Computed values

LaMg4Ag2 in I4/mmm, (321) surface by r2SCAN → E_vac − E_F 3.26 eV
MoNi8 in I4/mmm, (411) surface, no spin by PBEsol → E_vac − E_F 4.95 eV
BaRhIn3Sn in Pmma, (001)-oriented surface by r2SCAN → E_vac − E_F 2.74 eV
GdPd5Al2 in I4/mmm, (114)-oriented surface by r2SCAN → E_vac − E_F 4.37 eV
NiIr3Si2 in P-4m2, (111)-oriented surface, no spin by r2SCAN → E_vac − E_F 5.19 eV
Fe3Ge in Pm-3m, (110)-oriented surface by r2SCAN → E_vac − E_F 4.03 eV
MgFeCo in Imma, (101)-oriented surface by r2SCAN → E_vac − E_F 3.42 eV
D023 hafnium trialuminide, (116)-oriented surface by r2SCAN → E_vac − E_F 4.23 eV
NbRhGe in Pnma, (012)-oriented surface by r2SCAN → E_vac − E_F 4.34 eV
Ru3Si in P4/mmm, (102)-oriented surface by r2SCAN → E_vac − E_F 5.12 eV
Ti2GaC MAX phase in P63/mmc, (10-10)-oriented surface by r2SCAN → E_vac − E_F 3.95 eV
HoZnIn5 in P4/mmm, (112)-oriented surface by r²SCAN+rVV10 → E_vac − E_F 4.07 eV
TmTaB4 in Pbam, (110) surface by r2SCAN → E_vac − E_F 4.10 eV
ScTi2Al5 in I4/mmm, (116) surface by r2SCAN → E_vac − E_F 4.07 eV
PrAlSi in I41md, (110)-oriented surface by r²SCAN+rVV10 → E_vac − E_F 3.86 eV
HfCuSiAs in P4/nmm, (111) surface by PBEsol → E_vac − E_F 4.39 eV